Computed values

PW91 gives the (010) surface of WMoGeSi3 (Amm2) (4.6 Å film) (remark: doubtful: it includes the strain energy of another functional's geometry) a surface energy σ of 1.94 J/m².
DFT-PBEsol predicts that the AlSb(110) surface (F-43m) (6.5-Å-thick slab) has a surface energy σ of 0.66 J/m².
optB88-vdW predicts that the (11-20) surface of CSi3 (P3m1) (8.4 Å film) has a surface energy σ of 0.83 J/m².
RPBE gives the wolframite-type ScTaO₄(001) surface (10.3-Å-thick slab) (remark: doubtful: it includes the strain energy of another functional's geometry) a surface energy σ of 1.10 J/m².
DFT-PBEsol predicts that the ordered AlAs₀.₅Sb₀.₅(11-20) surface (R3m) (10.6-Å-thick slab) (remark: doubtful: it includes the strain energy of another functional's geometry) has a surface energy σ of 0.65 J/m².
r2SCAN+rVV10 gives the (10-10) surface of TiNi2Al3 (P-3m1) (9.7 Å film) (remark: doubtful: it includes the strain energy of another functional's geometry) a surface energy σ of 1.66 J/m².
vdW-DF2 predicts that the CoNiAl₂(001) surface (P2₁) (4.6-Å-thick slab) (remark: doubtful: it includes the strain energy of another functional's geometry) has a surface energy σ of 1.49 J/m².
SevenNet-l3i5 (machine-learned potential) predicts that the Sc₃InAlN₅(110) surface (I4mm) (6.7-Å-thick slab) has a surface energy σ of 0.82 J/m².
RPBE gives the rock-salt SrS(110) surface (12.8-Å-thick slab) (remark: doubtful: it includes the strain energy of another functional's geometry) a surface energy σ of 0.72 J/m².
MACE-MPA-0 (machine-learned potential) predicts that the ordered Hf₀.₅Zr₀.₅Si₂(100) surface (Pmma) (7.3-Å-thick slab) has a surface energy σ of 1.83 J/m².
optB88-vdW gives the (10-10) surface of IrTe2 (P-3m1) (3.4 Å film) a surface energy σ of 0.92 J/m².
RPBE gives the CoPd₂Ni(110) surface (Pmm2) (4.3-Å-thick slab) (remark: doubtful: it includes the strain energy of another functional's geometry) a surface energy σ of 1.19 J/m².
MACE-MPA-0 (machine-learned potential) gives the (010) surface of MgZn3O4 (Amm2) (11.5 Å film) (remark: doubtful: the cell's symmetry or starting geometry may have kept it from a lower structure) a surface energy σ of 2.27 J/m².
MS2 predicts that the rock-salt HfC(110) surface (9.7-Å-thick slab) (remark: doubtful: it includes the strain energy of another functional's geometry) has a surface energy σ of 3.96 J/m². As measured, HfC (phase not stated) has a mean surface energy of 1.825 J/m² (1773 K, multiphase equilibrium).
DFT-PBE gives the CoNiGeSi(100) surface (P2₁) (9.1-Å-thick slab) a surface energy σ of 0.85 J/m².
PET-OMat-S (machine-learned potential) predicts that the Ti₃Cr₂N₅(100) surface (C2/m) (4.3-Å-thick slab) has a surface energy σ of 2.32 J/m².
MACE-MPA-0 (machine-learned potential) gives the HfSnO₄(010) surface (P2₁/m) (3.4-Å-thick slab) a surface energy σ of 0.76 J/m².
DFT-PBEsol predicts that the MnP-type PdSn(100) surface (9.1-Å-thick slab) has a surface energy σ of 1.37 J/m².
EAM (force field) gives the Ag₃Al(100) surface (I4/mmm) (4.0-Å-thick slab) a surface energy σ of 1.03 J/m².
DFT-PBEsol gives the Pt₂Bi₃Sb(0001) surface (R-3) (7.9-Å-thick slab) a surface energy σ of 0.63 J/m².
DFT-PBE predicts that the Zn₅S₃SeTe(100) surface (Imm2) (4.0-Å-thick slab) has a surface energy σ of 0.24 J/m².
DFT-PBE gives the zircon-type ZrSiO₄(110) surface (7.0-Å-thick slab) (remark: doubtful: it includes the strain energy of another functional's geometry) a surface energy σ of 1.10 J/m².
DFT-PBEsol gives the TiO₂-II(010) surface (Pbcn) (8.4-Å-thick slab) (remark: doubtful: it includes the strain energy of another functional's geometry) a surface energy σ of 1.02 J/m². In experiments on TiO2 (rutile, P42/mnm), the mean surface energy is 2.2 J/m² (calorimetry).
PET-OMat-S (machine-learned potential) predicts that the AuGa(010) surface (Pnma) (5.6-Å-thick slab) has a surface energy σ of 0.68 J/m².